Calculated properties

Within DFT (PBEsol), the band of the rock of CH2 bonded to C and N (mixed with the rock of CH3 bonded to C; one mode per cell) at the reacting site after the step O-H* + (O)2Hf(NEtMe)2* → (O)3Hf(NEtMe)* + HNEtMe (earlier: Hf(NEtMe)4 binds at O-H and loses NEtMe as HNEtMe, then the grafted group loses NEtMe as HNEtMe to another O-H) on SiO$_{2}$ (amorphous, surface OH: 4.1 nm⁻²) (supercell cross-section 1.5 nm²) (remark: not checked against measurements; one small patch, and a learned potential made the glass; the product may have lower forms) is found to have an IR intensity per cell from the dynamic dipole normal to the surface of 2.8 km/mol.